First-principles data

PBEsol gives a sheet of MgCl2 (+0.5% biaxial strain in its plane) an E_vac − E_CBM of 2.21 eV.
LDA predicts that an atomically thin sheet of SnS2 (tin sulfide) (+1.2% biaxial strain in its plane) has an E_vac − E_CBM of 5.47 eV.
LDA gives an atomically thin sheet of PbFCl an E_vac − E_CBM of 3.98 eV.
WC gives an atomically thin sheet of Ga2InTeSe2 (remark: doubtful) an E_vac − E_CBM of 3.99 eV.
PBEsol predicts that an atomically thin sheet of BiSb3SeTe5 (remark: doubtful) has an E_vac − E_CBM of 4.32 eV.
HSE06 predicts that an atomically thin sheet of ordered SnS1.5Se0.5 has an E_vac − E_CBM of 5.00 eV.
r²SCAN gives an atomically thin sheet of BiOCl an E_vac − E_CBM of 4.56 eV.
HSE06 predicts that a sheet of WMo2S6 (+1.5% biaxial strain in its plane) has an E_vac − E_CBM of 4.45 eV.